Al1 K1 Se1 Te1 (space group I212121), uniaxial strain ε = +2.4% along [010]
functional: r²SCAN
d_max from Te to its first coordination shell: 2.634 Å
mean strain normal to the load axis: -0.948 %

scandium(III) telluride (Sc2Te3) (space group C2/c), at p = 6 GPa
functional: r²SCAN
d_max from Te to its first coordination shell: 2.865 Å
relative volume variation: -10.80 %

Cu2 Ge1 Hg1 S2 Te2 (space group C2), ε_biax = +2% in the (010) plane
functional: r²SCAN
d_max from Te to its first coordination shell: 2.804 Å
lattice strain perpendicular to the (010) planes: -2.415 %

ordered AcLuTe2.5S0.5 (space group Cm), ε_biax = -1.6% in the (010) plane
functional: r²SCAN
d_max from Te to its first coordination shell: 3.552 Å
lattice strain perpendicular to the (010) planes: 1.038 %

Ca1 Hf1 Na2 Te4 (space group P2/m), ε_biax = -0.8% in the (001) plane
functional: HSE
d_max from Te to its first coordination shell: 3.339 Å
lattice strain perpendicular to the (001) planes: 0.593 %

F1 Nd1 Te1 (space group Cmme)
functional: GGA-PBEsol
d_max from Te to its first coordination shell: 3.554 Å

Al2Te5 (space group Cmc21), -1% biaxial strain in the (001) plane
functional: HSE06+D3
d_max from Te to its first coordination shell: 2.996 Å
lattice strain perpendicular to the (001) planes: 0.425 %

Ga3 Se2 Te1 (space group Cm), ε_biax = -0.5% in the (001) plane
functional: r2SCAN+D3(BJ)
d_max from Te to its first coordination shell: 2.654 Å
lattice strain perpendicular to the (001) planes: 0.163 %

ordered SrSe0.8Te0.2 (space group Immm), uniaxial strain ε = +2.4% along [001]
functional: r²SCAN
d_max from Te to its first coordination shell: 3.319 Å
mean strain normal to the load axis: -0.601 %

ordered Sc2Se1.5S0.5Te (space group C2), ε_biax = -2% in the (010) plane
functional: r²SCAN
d_max from Te to its first coordination shell: 2.913 Å
lattice strain perpendicular to the (010) planes: 1.615 %

Cd3 S1 Te2 (space group Imm2), ε_biax = -1% in the (001) plane
functional: HSE
d_max from Te to its first coordination shell: 2.836 Å
lattice strain perpendicular to the (001) planes: 1.345 %

ZrTiTe4 (space group P2/m), -1.2% biaxial strain in the (100) plane
functional: r2SCAN+D3(BJ)
d_max from Te to its first coordination shell: 2.871 Å
lattice strain perpendicular to the (100) planes: 0.727 %

ordered Cd0.6Zn0.4Se0.4Te0.6 (space group Imm2), ε_biax = +2% in the (010) plane
functional: HSE
d_max from Te to its first coordination shell: 2.838 Å
lattice strain perpendicular to the (010) planes: -1.570 %

ordered In2STe1.5Se0.5 (space group P1)
functional: HSE
d_max from Te to its first coordination shell: 2.848 Å

lanthanum ditelluride (LaTe2) (space group C2/m), uniaxial strain ε = +0.75% along [100]
functional: r²SCAN
d_max from Te to its first coordination shell: 3.356 Å

ordered PtGeTe0.5S0.5 (space group P21), at p = 10 GPa
functional: r²SCAN
d_max from Te to its first coordination shell: 2.582 Å
relative volume variation: -6.342 %

Mg2CdZnTe4 (space group Cm), -0.75% uniaxial strain along [010]
functional: r²SCAN
d_max from Te to its first coordination shell: 2.836 Å
mean strain normal to the load axis: 0.233 %

orthorhombic copper monotelluride
functional: r2SCAN+D3(BJ)
d_max from Te to its first coordination shell: 2.695 Å

GeSbTe3 (space group P21/m), at 1 GPa
functional: r2SCAN+rVV10
d_max from Te to its first coordination shell: 3.101 Å
relative volume variation: -2.666 %